{"formula": "rhombohedral GdCuO2", "sg": "R-3m", "case": "evaluated at temperature T = 600 K", "xc": "r2SCAN meta-GGA", "median free path (heat carriers) [nm]": 65, "median speed (heat carriers) [km/s]": 2.8, "median lifetime (heat carriers) [ps]": 20}